Simulation summary

When the H-Sr pair (H_i–Sr_La) in rhombohedral perovskite lanthanum aluminum oxide (charge 0, atom: Sr with 1 H at 2.27 Å, 12 O at 2.53 to 2.97 Å and 1 Al at 3.13 Å, part of the defect) is calculated with HSE06 ΔSCF on r²SCAN geometries (remark: such values missed their lab check, which had only other elements), the Sr 3d BE shift referenced to the strontium-on-lanthanum defect with charge -1 is 0.13 eV.
When the Y-Sr pair (Y_Zr–Sr_Hf) in hafnium zirconate (space group #7) (polar orthorhombic phase, Hf and Zr in alternate (001) planes, charge -1, atom: Sr with 8 O at 2.34 to 2.92 Å, part of the defect) is calculated with HSE06 ΔSCF on r²SCAN geometries (remark: such values missed their lab check, which had only other elements), the Sr 3d BE shift referenced to the strontium-on-hafnium defect with charge -2 is 1.25 eV.
When the vacancy-Sr pair (V_O–Sr_La) in hexagonal lanthanum(III) oxide (space group #164) (charge -1, on the O site with 6 La at 2.73 Å, atom: Sr with 6 O at 2.42 to 2.88 Å, part of the defect) is calculated with r²SCAN ΔSCF (remark: such values missed their lab check, which had only other elements), the Sr 3d BE shift referenced to the strontium-on-lanthanum defect with charge -1 is -0.38 eV, the initial-state component of the Sr 3d XPS chemical shift, referenced to strontium substituting for lanthanum in the -1 charge state is -0.09 eV and the final-state contribution to the Sr 3d core-level shift relative to Sr on the La site in charge state -1 is -0.29 eV.
When the vacancy-La pair (V_Ti–La_Sr) in tetragonal strontium titanium oxide (space group #140) (charge -3, atom: Sr with 12 O at 2.52 to 3.05 Å, 3.2 Å from the defect) is calculated with r²SCAN ΔSCF (remark: such values missed their lab check, which had only other elements), the Sr 3d binding energy shift with respect to the pristine bulk is 0.07 eV, the initial-state component of the strontium 3d XPS chemical shift, referenced to the defect-free host is 0.08 eV and the core-hole screening component of the strontium 3d XPS chemical shift vs. the defect-free crystal is -0.01 eV.